1. V₂N (vanadium nitride) in P3̄1m, osmium at the nitrogen position (Os_{N}), most stable of the symmetry-inequivalent sites: r²SCAN (remark: not checked against measurements) solution energy of Os relative to bulk Os and N₂ 7.15 eV
2. gas-phase ligand exchange PtH(CH₃)(1,5-cyclooctadiene) + SiH₄ → PtH₂(1,5-cyclooctadiene) + SiH₃CH₃, cod: 1,5-cyclooctadiene: ωB97X-D3(BJ) entropy of reaction at 298 K and 1 bar 10.1 J/(mol K), ZPE correction to ΔH_rxn 2.8 kJ mol⁻¹
3. β-ZrF₄(100) + 1 ZrF₄ unit, reaction Zr* + 4 F* + 3 CH3OH(g) → ZrF(OCH3)3(g) + 3 HF(g) at the added Zr atom (originally bonded to 6 F), 1.54 nm^2 surface supercell: rev-vdW-DF2//r²SCAN+rVV10 (remark: r2SCAN+rVV10 missed its lab check on which materials etch) overall reaction energy per removed atom 2.60 eV
4. gaseous BMe(PH3), name: methyl(phosphine)boron: binary-encounter-Bethe (BEB) theory on G0W0 levels//ωB97X-D3(BJ) (remark: this method missed its lab check; a ground state's spin is unsure) peak total electron-impact ionisation cross-section 11.3 Å²
5. AlN:Zn,Sn (8.33 and 8.33 cat%, respectively), layered hexagonal structure with the layers fixed flat, unstressed, disorder represented by a single Al₄₀Zn₄Sn₄N₄₈ quasirandom cell: LDA (remark: not checked against measurements) cell parameter a 3.309 Å, lattice parameter c 4.254 Å
6. single Si atom on freestanding graphene with one C monovacancy: HSE06-D3(BJ) on r²SCAN+rVV10 geometries (remark: barely checked against measurements) energy of the deepest site relative to adsorption on the pristine sheet -8.43 eV
7. lattice diffusion of Zn in Ir: PBEsol (remark: the same calculation in r2SCAN missed its lab check) E_m of the substitutional Zn–Ir vacancy pair 2.56 eV
8. reaction AlH(CH3)2* → AlH(CH3)* + CH3* on Al-terminated θ-CuAl2(001) precovered with 2.2 Me-amd per nm², 1.83 nm² cell, Me-amd: N,N'-dimethylacetamidinate: rev-vdW-DF2 (remark: this method puts whole depositions too far uphill; the layer has a lower arrangement that the search missed) reaction energy with each species adsorbed separately 0.15 eV